DFT results

amorphous In-Zn-O with In:Zn = 1:2, Zn atom (neighbours O at 1.86, 1.88 and 1.93 Å; nearest metal Zn at 2.86 Å; 2.34 Å from the defect) at an O vacancy (charge +2; the missing O was bonded to 2 In and 2 Zn; nearest metals Zn at 2.1 Å, Zn at 2.3 Å, In at 2.4 Å, In at 2.4 Å and Zn at 2.8 Å); HSE06 ΔSCF on r2SCAN geometries (remark: not checked against measurements; a learned potential made the glass; includes a lasting rearrangement of the glass; without the cell's charged background, about 0.2 eV higher per unit of positive charge); EB(Zn 2p) − ⟨EB(Zn 2p, defect-free film)⟩ 0.84 eV